Ca2LaSbO6 (space group P21/c), (001) surface, 4.1 Å film by HSE06 hybrid DFT -> specific surface energy 1.46 J m⁻²
(001)-oriented molybdenum surface (space group Pm3̄n), 10.6 Å thick film by DFT (PBEsol) -> specific surface energy 3.16 J m⁻²; vs experiment: Mo (phase not stated): mean surface energy 2.63 J/m² (at melting point, in vacuum, zero creep)
(100)-oriented AuSnSb₂ surface (space group Cmmm), 8.8 Å thick film by HSE06 hybrid DFT (remark: doubtful: it includes the strain energy of another functional's geometry) -> specific surface energy 0.46 J m⁻²
(100)-oriented ordered Cs₀.₅Li₀.₅I surface (space group P4/nmm), 11.0 Å thick film by HSE06 hybrid DFT -> specific surface energy 0.10 J m⁻²
(112̄0)-oriented ordered In₀.₂Ga₀.₈P surface (space group R3m), 3.9 Å thick film by r2SCAN+D3(BJ)-ATM (remark: doubtful: it includes the strain energy of another functional's geometry) -> specific surface energy 0.75 J m⁻²
(010)-oriented Ag₂Te₃ surface (space group Immm), 4.3 Å thick film by DFT (PBEsol) -> specific surface energy 0.55 J m⁻²
(100)-oriented Ir₈Rh surface (space group I4/mmm), 16.2 Å thick film by SevenNet-0 (machine-learned potential) -> specific surface energy 2.89 J m⁻²
Li2MgZnN2 (space group R3m), (11-20) surface, 5.2 Å film by r2SCAN+D4 -> specific surface energy 1.51 J m⁻²
(001)-oriented ScBiO₃ surface (space group P2₁/c), 11.3 Å thick film by SevenNet-0 (machine-learned potential) -> specific surface energy 0.38 J m⁻²
(0001)-oriented 1T-Li₂NiO₂ surface, 4.9 Å thick film by PBEsol+U -> specific surface energy 0.56 J m⁻²
Sc5Ir4Pd (space group P4/mmm), (110) surface, 6.7 Å film by HSE06 hybrid DFT (remark: doubtful: it includes the strain energy of another functional's geometry) -> specific surface energy 1.98 J m⁻²
(112̄0)-oriented GaB₂P₂Sb surface (space group P3m1), 5.4 Å thick film by DFT-LDA (remark: doubtful: it includes the strain energy of another functional's geometry) -> specific surface energy 1.04 J m⁻²
(101̄0)-oriented Ba₆Pt₂Au surface (space group P3̄1m), 6.8 Å thick film by PET-MAD-S 1.6 (machine-learned potential) -> specific surface energy 0.57 J m⁻²
(100)-oriented manganese aluminum surface (space group Pmma), 8.5 Å thick film by PET-OMat-S (machine-learned potential) -> specific surface energy 1.59 J m⁻²
(110)-oriented CoPtCu₂ surface (space group P4mm), 7.5 Å thick film by DFT-LDA (remark: doubtful: it includes the strain energy of another functional's geometry) -> specific surface energy 2.39 J m⁻²
(001)-oriented YCo₄Sn₂Ge₄ surface (space group I4̄2m), 4.2 Å thick film by SevenNet-l3i5 (machine-learned potential) -> specific surface energy 0.94 J m⁻²